Calculated properties

We ran harmonic transition-state theory on optB88-vdW//rev-vdW-DF2 on the H-elimination step BHN(C(CH3)(NCH3))(CH3)(ad) → BN(C(CH3)(NCH3))(CH3)(ad) + H(ad) on Ni(111) (remark: the same calculation in rev-vdW-DF2 missed its lab check on barriers) and found that its base-10 logarithm of the forward reaction rate constant in s⁻¹ at 200 °C is 13.0, its base-10 logarithm of the forward reaction rate constant in s⁻¹ at 300 °C is 13.1, its base-10 logarithm of the forward reaction rate constant in s⁻¹ at 400 °C is 13.1 and its log10 of the reverse rate constant in s⁻¹ at 300 °C, per site at unit coverages is 9.0.
When polar orthorhombic (Pca21) HfO2 with Mn on 3.12% of the cation sites and compensating vacancies on 1.56% of the O sites (stress-free, one quasi-random Hf31MnO63 cell, uniform polarization reversal with the polar and spacer layers swapping roles) is calculated with HSE06 on r²SCAN+rVV10 geometries (remark: not checked against measurements; may be too low, as this method's own top may lie elsewhere; another path to the same state is lower), the ferroelectric switching energy barrier is 58.1 meV per formula unit.